Computed values

At the r2SCAN level, CdZn3O4 in Cm (external pressure of 12 GPa) shows a directionally averaged hole effective mass (harmonic mean) of 0.460 m0.
At the PBEsol level, Zn3InScO6 in R3m (+3% uniaxial strain along [11-20]) (remark: doubtful: two programs disagree under PBEsol) shows a directionally averaged hole effective mass (harmonic mean) of 1.099 m0.
According to PBEsol, Hf2N2O in C2/c ((001)-plane biaxial strain: -3%) (remark: doubtful) has a directionally averaged hole effective mass (harmonic mean) of 0.674 m0.
At the GLLB-SC level, PbCdSe2 in Pmn21 shows a directionally averaged hole effective mass (harmonic mean) of 0.218 m0.
According to PBEsol, HfZr2TiO8 in C222 (uniaxial strain ∥ [100]: -2%) (remark: doubtful) has a directionally averaged hole effective mass (harmonic mean) of 3.055 m0.
According to PBE, cubic lanthanum aluminate (uniaxial strain ∥ [110]: +1.5%) (remark: doubtful) has a directionally averaged hole effective mass (harmonic mean) of 0.919 m0.
According to r²SCAN+rVV10, BaHfTi2O7 in Imma (external pressure of 12 GPa) has a directionally averaged hole effective mass (harmonic mean) of 0.766 m0.
According to PW91, Sn3SiC4 in P-43m has a directionally averaged hole effective mass (harmonic mean) of 0.506 m0.